First-principles data

At the r2SCAN+U level, CaNi2P2O8 (space group C2/c) shows an elastic constant (C11) of 143 GPa, an elastic constant (C12) of 73.9 GPa, an elastic constant (C13) of 83.3 GPa, an elastic constant (C22) of 136 GPa, an elastic constant (C23) of 36.5 GPa and an elastic constant (C33) of 120 GPa.
According to r2SCAN+U shifted to the HSE06 gap, LiMgCoF6 (space group P42nm) has a refractive index at long wavelengths of 1.52, an electronic permittivity of 2.30, a refractive index at 589 nm of 1.54, a birefringence at long wavelengths of 0.005, a birefringence at 589 nm of 0.005 and a Abbe number of 33.
According to r2SCAN+rVV10, GaPb2LiCl6 (space group R3) has a theoretical least direct gap with spin-orbit coupling of 2.55 eV.
According to r2SCAN, Ru3Nb (space group I4/mmm) has an interband ε2 (3 eV) of 24 and an interband ε2 (5 eV) of 9.6.